At the rev-vdW-DF2 level, the band of the bend of OH bonded to Si (mixed with the Si-O stretch of OH bonded to Si; the lower in wavenumber of 2 such; one mode per cell) at the reacting site before the step O-H* + O-SiH3* → (O)2SiH2* + H2 (earlier: SiH3(NiPr2) binds at O-H and loses NiPr2 as HNiPr2) on amorphous SiO2 with 4.1 OH/nm² (A_cell = 1.5 nm²) (remark: not checked against measurements; one small patch, and a learned potential made the glass) shows a per-cell infrared absorption intensity for light polarized normal to the surface of 160 km/mol.
According to GGA-PBEsol, the band of the Si-O stretch of OH bonded to Si (mixed with the motion of the slab's own bonds; bend of OH bonded to Si; one mode per cell) at the reacting site after the step H2O(g) → OH* + H* (at the two atoms of one dimer (bare Si and bare Si)) on (2×1) reconstruction of clean Si(001) (A_cell = 2.4 nm²) (remark: not checked against measurements; the product may have lower forms; rough, from few k-points) has a total in-plane IR intensity per cell (both components added) of 110 km/mol.